compound; symmetry; system; functional; remark; result
h-BN; P6_3/mmc, No. 194; Be_B center, q = 0, S = 1/2, near-C_2v symmetry, at the experimental lattice constants; r2SCAN on HSE06 geometries; -; "net unpaired spin on all boron atoms combined -0.08 electrons; net unpaired spin on all beryllium atoms combined -0.01 electrons; net unpaired spin on all nitrogen atoms combined 1.09 electrons"
Ta5N6; P6_3/mcm, No. 193; oxygen interstitial migration, along [001], the fastest diffusion direction, p(H2O) = p(H2) = 1 bar, assuming a dilute solution and no compound formation; RPBE + harmonic transition-state theory on rescaled r2SCAN geometries and vibrations; "not checked against measurements; the real crystal is probably full of vacancies, unlike this ideal one; a lower path may have been missed"; "log₁₀[Φ/(atoms m⁻¹ s⁻¹)] at 100 °C -47.7; log₁₀[Φ/(atoms m⁻¹ s⁻¹)] at 400 °C -17.4; log₁₀[Φ/(atoms m⁻¹ s⁻¹)] at 800 °C -3.1"
bare GaN(10-10); -; ordered monolayer of the sulfonic acid C18H38O3S (R-SO3H → RSO3* + H*, R = octadecyl, H* on a surface anion); rev-vdW-DF2; this kind of calculation missed its lab check; energetically most favorable coverage on a per-molecule basis (out of 2.43, 3.04 and 4.06) 3.04 molecules/nm²
beta-Ga2O3; C2/m; C on O's site next to Mg on Ga's site, charge +2, spin 1/2, on the O site with 3 Ga at a mean 1.91 Å and the Ga site with 6 O at a mean 2.00 Å, about C1 symmetry, nucleus: Ga with 4 O at 1.79 to 1.94 Å, 2.67 Å from the atom with the most spin; r2SCAN on HSE06 geometries; "the isotropic part lacks core polarization; in a test radical the isotropic part was over 25% off the all-electron value"; "⁶⁹Ga isotropic hyperfine coupling 92.7 MHz; dipolar hyperfine coupling T(⁶⁹Ga) (A∥ = A_iso + 2T) 4.88 MHz"